Calculated properties

Compound  Case  Method  Remark  Log10 of the uptake rate on NiSi(010) over that on SiO2 (250 °C)  Log10 of the uptake rate on NiSi(010) over that on SiO2 (400 °C)  Log10 of the uptake rate on NiSi(010) over that on SiO2 (550 °C)
bare NiSi(010), in the setting Pnma, whose b is the shortest axis versus amorphous SiO2 with 4.1 OH per nm²  initial uptake of MoCl5 with no inhibitor, precursor at 10 Pa  transition-state theory on optB88-vdW//r2SCAN+rVV10 (no better than guessing on published processes)  r2SCAN+rVV10 missed its lab check on sticking probabilities; first steps on ideal surfaces, not a film's selectivity; one patch of a glass that a learned potential made; the slab has a lower form; this approach missed its lab check on selectivity; uptake on NiSi(010) may be too high; uptake on SiO2 may be too low  0.0  0.4  1.0